Crystal & Symmetry & Case & Theory & Remark & ¹⁴N principal hyperfine coupling constant (smallest in magnitude) [MHz] & Nitrogen-14 hyperfine interaction tensor eigenvalue with the middle absolute value [MHz] & ¹⁴N hyperfine A-tensor eigenvalue with the largest absolute value [MHz] & Core-polarization contribution to the ¹⁴N isotropic hyperfine coupling constant [MHz] \\
\hline
c-BN & - & carbon substitutional on nitrogen, charge 0, spin 1/2, about C3v symmetry, nucleus: N with 4 B at 1.53 to 1.58 Å, 2.62 Å from the atom with the most spin, mean of 3 alike & HSE06 & - & 1.17 & 1.23 & 9.40 & -2.43 \\
β-Si$_{3}$N$_{4}$ & - & nitrogen antisite on the silicon site, charge -2, spin 1/2, about C1 symmetry, nucleus: N with 1 N at 1.42 Å and 2 Si at 1.75 to 1.78 Å, 1.42 Å from the atom with the most spin & HSE06 & - & -5.45 & -6.43 & 16.7 & -6.83 \\
AlN & - & phosphorus substitutional on aluminum, charge -1, spin 1/2, about Cs symmetry, nucleus: N with 4 Al at 1.88 to 1.91 Å, 3.29 Å from the atom with the most spin, mean of 2 alike & HSE06 & this charge is never the stable one & 3.38 & 3.39 & 5.38 & -0.47 \\
Si & - & complex of oxygen in an interstitial position and nitrogen in an interstitial position, charge 0, spin 1/2, about Cs symmetry, nucleus: N with 3 Si at 1.72 to 1.75 Å, part of the defect, 1.72 Å from the atom with the most spin & HSE06 & this charge is never the stable one & 6.16 & 6.40 & 8.85 & -0.37 \\
sinoite (Si$_{2}$N$_{2}$O) & - & complex of hydrogen in an interstitial position and a nitrogen antisite on the oxygen site, charge +1, spin 1/2, about Cs symmetry, nucleus: N with 3 Si at 1.70 to 1.74 Å, 2.74 Å from the atom with the most spin, mean of 2 alike & HSE06 & - & -1.08 & -1.24 & 7.32 & -2.73 \\
GaN & - & magnesium substitutional on gallium, charge 0, spin 1/2, about C1 symmetry, nucleus: N with 4 Ga at 1.94 to 1.96 Å, 3.13 Å from the atom with the most spin, mean of 2 alike & HSE06 & may not be the lowest state of this charge; the cell is far too small for this state & -1.01 & -1.02 & 3.52 & -1.54 \\
zircon-type HfSiO$_{4}$ & - & nitrogen substitutional on oxygen, charge +3, spin 1, about C1 symmetry, nucleus: N with 1 O at 1.29 Å and 2 Hf at 2.52 to 2.89 Å, part of the defect and with the most spin & HSE06 & this charge is never the stable one; a lower, rearranged state exists & -13.4 & 49.9 & 54.4 & -41.9 \\
α-Al$_{2}$O$_{3}$ & - & complex of a nitrogen substitutional on oxygen and a carbon substitutional on oxygen, charge 0, spin 1/2, about C1 symmetry, nucleus: N with 1 C at 1.54 Å and 3 Al at 1.84 to 1.95 Å, part of the defect, 1.54 Å from the atom with the most spin & HSE06 & - & -3.67 & -4.30 & 10.6 & -3.87 \\
monoclinic HfO$_{2}$ & P2$_{1}$/c & complex of a silicon substitutional on hafnium and a nitrogen substitutional on oxygen, charge +2, spin 1/2, on the O site with 3 Hf at a mean 2.08 Å, about C1 symmetry, nucleus: N with 1 O at 1.36 Å, 1 Si at 1.82 Å and 1 Hf at 2.22 Å, part of the defect and with the most spin & HSE06 & - & -0.90 & -3.07 & 121 & -41.1 \\